Simulation summary

With optPBE-vdW, we obtain for C2HgN2S2 (space group C2/m) (under 1.5 GPa) a calculated band gap of 2.1 eV.
With AM05, we obtain for ScLi2RbP2 (space group P-3m1) a volume of 21 Å³/atom.
With PBEsol+SOC, we obtain for PbCo2Fe (space group Fm-3m) a N(E) within ~0.2 eV of EF of 1.175 states/eV per atom, a highest spin magnetic moment among all atomic sites of 2.949 μ_B and a maximum absolute local orbital moment of 0.084 μ_B.
Calculations on NaZnSeH (space group R-3m) (+0.75% biaxial strain in the (11-20) plane) with PET-OMAD-S (machine-learned potential) yield a volume of 18 Å³/atom.
Calculations on NaKBr2 (space group Fm-3m) with PBEsol yield a calculated smallest valence-to-conduction band gap at the same k-point of 3.741 eV.
Calculations on Mg3AuZn2 (space group P4/mmm) with r²SCAN+D3(BJ)+SOC yield a volume of 17 Å³/atom.
Calculations on HgZn4S4Te (space group R3m) with PBEsol yield a formation energy from the elements of -0.6 eV/atom.
With MACE-MPA-0 (machine-learned potential), we obtain for CaPAs (space group P21/m) a highest Gamma-point phonon wavenumber of the calculated cell of 319.5 cm⁻¹.
With r2SCAN, we obtain for In3AuSr2 (space group Cm) an intrinsic resistivity at 300 K of 45 micro-ohm cm.
With PBEsol, we obtain for Ga4InCuSe8 (space group P-42m) a wavenumber of the lowest-lying optical phonon at the Brillouin zone centre (negative if imaginary) of 49.58 cm⁻¹, an average lattice thermal conductivity at 300 K of 5.369 W m⁻¹ K⁻¹, a 300 K lattice thermal conductivity (LTC) transverse to the c axis of 5.910 W m⁻¹ K⁻¹, a c-axis lattice thermal conductivity at 300 K of 4.286 W m⁻¹ K⁻¹ and a mean κ_lat of the monoisotopic crystal at T = 300 K of 5.466 W m⁻¹ K⁻¹.
With PBEsol, we obtain for Cs2Y2S3Te (space group P3m1) a θD from the mean sound velocity of 243.3 K.
With PBEsol, we obtain for AuNaBa2O4 (space group P4/mmm) a ρ_calc of 7.080 g/cm³, a mean nearest-neighbour distance of 2.238 Å, a unit-cell parameter a of 6.012 Å, a cell parameter along the c axis of 3.625 Å and a ⟨dNN⟩ (Na site, 2-fold coordination) of 2.237 Å.
Calculations on HgCs2Po2 (space group C2/m) with PBEsol+D3 yield an electron band mass of 0.25 m_0.
Calculations on Pb4O2SBr2 (space group C2/m) with PBEsol (remark: without LO-TO splitting) yield a top zone-centre optical mode of 429 cm⁻¹.
With PET-OMat-S (machine-learned potential), we obtain for AuAgTi (space group I4mm) a wavenumber of the lowest-lying optical phonon at the Brillouin zone centre (negative if imaginary) of 124.9 cm⁻¹.
Calculations on GaZn2AlSr (space group Imm2) with PBEsol yield a bulk modulus K of 62 GPa.